Compound  Case  Theory  Remark  Interatomic distance between the reacting nitrogen and hydrogen atoms at the transition state [Å]  Interatomic distance between the reacting oxygen and hydrogen atoms at the transition state [Å]
OH-terminated amorphous HfO2 (6.7 OH nm⁻²)  reaction Hf(NMe2)4 → HfC8H24N4(H)* (in which the surface's O-H bond parts, with what it took from the surface in brackets; Hf(NMe2)4 = tetrakis(dimethylamido)hafnium) at a full inhibitor layer of p-toluidine (bound by toluidine + OH* → C7H8N* + H2O; 4.2 per nm²), in-plane cell area 1.19 nm²  r2SCAN+rVV10  one patch of a glass that a learned potential made  1.24  1.35